formula & method & remark & log10 k$_{fwd}$ (s⁻¹ per site, unit coverages) at 200 °C & log10 k$_{fwd}$ (s⁻¹ per site, unit coverages) at 300 °C & log10 k$_{fwd}$ (s⁻¹ per site, unit coverages) at 400 °C & log10 of the reverse reaction rate per site in s⁻¹ at unit coverages and 300 °C \\
\hline
Ir(CH$_{2}$CHCH$_{2}$)$_{2}$* + O* → Ir(CH$_{2}$CHCH$_{2}$)(CH$_{2}$CHCH)* + OH* on Ir(100) & harmonic transition-state theory on rev-vdW-DF2 & this method missed its lab check on barriers & 5.9 & 7.0 & 7.9 & 3.5 \\